Crystal; Symmetry; System; Theory; Result
1T-titanium diselenide; P-3m1; free-standing 2D crystal, 1L; rev-vdW-DF2; work function φ 5.5 eV
B2 IrAl; -; neutral Al_Ir, in the aluminum-rich limit, using a cell of 32 atoms; DFT (PBEsol); E_f 0.2 eV
Zn2SnGeO6; R3; N_O (4-fold site), site fraction 1/24; SevenNet-0 (machine-learned potential); substitution energy 4.1 eV
CuAu-type NaBi; -; (110) slab, t_film = 7.2 Å; DFT (PBEsol); work function φ 3.8 eV